Computed values

compound, space group, system, method, remark, result
Ni2CuSn, Fm-3m, -1% biaxial strain in the (111) plane, HSEsol, -, computed band gap 0.00 eV
Co₇Ni₃, C2/m, -, DFT-PBEsol, -, energy of formation 0.00 eV/atom
Li₂SnTe₃, Cm, Cm-ordered, SevenNet-0 (machine-learned potential), -, volume 32.7 Å³/atom
Mn₄W, I4/m, -, MACE-MPA-0 (machine-learned potential), doubtful: it relaxed to a cell whose proportions differ from the given one's by over 8%, bulk modulus 137 GPa